1. AlBrO3Sr2 in P2_1/c: HSE06 theoretical min. direct gap 5.18 eV, theoretical SOC-corrected band gap 5.06 eV
2. La11Ni4In9 in Cmmm: r2SCAN G 27 GPa, modulus of elasticity 70 GPa
3. rock-salt magnesia (100) surface, on: anion: r2SCAN+U E_ads(H) on an anion 2.12 eV
4. ErWN2 in Pnma: r2SCAN crystal density 13.47 g/cm^3, formation energy ΔEcp relative to the most competing phases -40 meV per atom, density of states at the Fermi level 0.05 per eV per atom
5. Li7O16W5 in P-1: r2SCAN+U ΔHf -2.22 eV/atom
6. SiW2 (101) surface in Fddd: the study of adsorption in HSE06 (starting from r2SCAN's structures) E_ads(O) from HSE06 -1.557 eV
7. Ag4Al4Sc3 in Immm, neutral V_Al defect: r2SCAN vacancy-induced Δμ_tot 0.00 μ_B
8. AsSeZr in Immm: r2SCAN crystal density 6.57 g/cm^3, formation energy ΔEcp relative to the most competing phases -11 meV per atom, E_coh 4.97 eV/atom, density of states at the Fermi level 0.14 per eV per atom
9. V32N3 in P2/m: r2SCAN ΔHf -0.29 eV/atom
10. YAlSe3 in P21/c: r2SCAN+rVV10 G 23 GPa, modulus of elasticity 60 GPa
11. MnNi6Zn in P4/mmm, (100) surface: r2SCAN specific surface energy 2.24 J/m²
12. strontium lutetium oxide (110) surface in Cmcm: r2SCAN specific surface energy 1.27 J/m²
13. ScSbS3 in P21/m, (001) surface: the study of adsorption in HSE06 (starting from r2SCAN+rVV10's structures) E_ads(H) from HSE06 1.02 eV
14. eta-Hf3N2 (01-15) surface: r2SCAN specific surface energy 1.81 J/m²
15. Ca47VSn16O16 in I4/mmm: r2SCAN B0 61 GPa
16. CoNiZr in Imma: r2SCAN net magnetization 0.00 μ_B/atom
17. Hf7LiO16Sr in P1: PBE0 mean atomic volume 12.5 Å^3/atom
18. Ga2O7Si2 in P2_1/c: r2SCAN crystal density 4.23 g/cm^3, formation energy ΔEcp relative to the most competing phases 32 meV per atom, E_coh 5.70 eV/atom
19. AlHoNi (11-21) surface in P-62m: r2SCAN r2SCAN-calculated fluorine adsorption energy ΔE_F -2.65 eV
20. V6FeAl in Pm-3: r2SCAN maximum local magnetic moment 1.80 μ_B, magnetization 0.07 T, absolute spin polarisation at the Fermi level 3 %, FM stabilisation energy against the most favourable competing order 44 meV per magnetic atom
21. Bi2Mg4O9 in P-3c1, In_Bi defect: r2SCAN, against HSE06's band edges donor depth below Ec 1.85 eV, acceptor CTL w.r.t. VBM 1.50 eV, depth of the defect's deepest level from the nearer band edge 1.34 eV
22. CeSn3 (111) surface in Pm-3m: RPBE energy of hydrogen adsorption with the revised Perdew–Burke–Ernzerhof (RPBE) functional 0.46 eV, OH adsorption energy (RPBE) -0.90 eV, RPBE adsorption energy of H relative to that of OH 1.36 eV
23. HgO6Sb2 in P-31m: DD-RSH-CAM with spin-orbit coupling theoretical E_gap 3.28 eV
24. Hf7Se in Fm-3m: r2SCAN B0 104 GPa